Calculated properties

bare TiN(100), (ethylcyclopentadienyl)(pyrrolyl)ruthenium adsorbed on a full inhibitor layer of bis(dimethylamino)dimethylsilane (bound by SiMe2(NMe2)2 → SiC4H12N* + C2H6N*; 1.1 per nm²), 1.78 nm² cell | optB88-vdW//r²SCAN+rVV10 (remark: not checked against measurements; its electronic state is in doubt) | molecular adsorption energy, E(surface + molecule) − E(surface) − E(molecule): -0.80 eV